Computed values

- (101) surface of α-cristobalite SiO2 with 4.9 Q³ silanols per nm², reaction Sn-O-H* + TiCl4 → Sn-O-TiCl3* + HCl (next cycle's ligand exchange; following O-H* + SnCl4 → O-SnCl3* + HCl and then O-SnCl3* + H2O → O-SnCl2(OH)* + HCl and then O-SnCl2(OH)* + H2O → O-SnCl(OH)2* + HCl and then O-SnCl(OH)2* + H2O → O-Sn(OH)3* + HCl; the grafted Sn is bonded to one O and one OH of the surface), computational cell spanning 1.63 nm^2: transition-state theory on HSE06-D3(BJ)//r²SCAN+rVV10 (remark: r2SCAN+rVV10 missed its lab check on barriers; a lower path may exist; the products lie above the transition state; the starting surface has a lower form) base-10 logarithm of the forward reaction rate (s⁻¹ per vacant site) for the gaseous reactant at 1 Torr and 400 °C 4.5, lg(k/s⁻¹) for passage over the barrier from the adsorbed state at 100 °C 6.2, lg(k/s⁻¹) for passage over the barrier from the adsorbed state at 200 °C 7.7, lg(k/s⁻¹) for passage over the barrier from the adsorbed state at 300 °C 8.6, lg(k/s⁻¹) for passage over the barrier from the adsorbed state at 400 °C 9.2